Calculated properties

LaNiAl2 (Cmmm), under biaxial strain of +0.75% in the (001) plane / SevenNet-l3i5 (machine-learned potential) / energy relative to the unstrained cell: 0.833 meV/atom / mean in-plane stress, positive in tension: 0.873 GPa